DFT results

dissociation of Ge(GeH3)Cl3⁻ into Ge(GeH3)Cl2⁻ and Cl in the gas phase | ωB97M-V//ωB97X-D3(BJ) (remark: not checked against measurements) | reaction energy for dissociation at 0 K 2.20 eV
reaction ZnF2⁺(g) → ZnF⁺(g) + F(g) | ωB97M-V//ωB97X-D3(BJ) (remark: not checked against measurements) | reaction energy for dissociation at 0 K 0.85 eV
gas-phase reaction WCl3(OH)⁻ → WCl3⁻ + OH | ωB97M-V//ωB97X-D3(BJ) (remark: not checked against measurements) | reaction energy for dissociation at 0 K 4.44 eV
gas-phase dissociation Ta(NtBu)Br2⁻ → Ta(NtBu)Br + Br⁻ | ωB97M-V//ωB97X-D3(BJ) (remark: not checked against measurements; a ground state's spin is unsure; spin-contaminated) | reaction energy for dissociation at 0 K 2.87 eV